{"formula": "La2SbTe", "sg": "No. 67", "xc": "GGA-PBEsol", "lowest optical phonon frequency at Γ (imaginary shown as negative) [cm^-1]": 46.74}
{"formula": "trigonal BaSi2", "sg": "P-3m1", "case": "-0.75% biaxial strain in the (11-20) plane", "xc": "MS1", "density of states N(E) averaged over approximately EF ± 0.2 eV [states/eV per atom]": 0.226, "⟨vF⟩ [10⁵ m/s]": 5.589, "energy relative to the unstrained structure [meV/atom]": 1.222, "avg. in-plane stress (+ = tension) [GPa]": -0.898}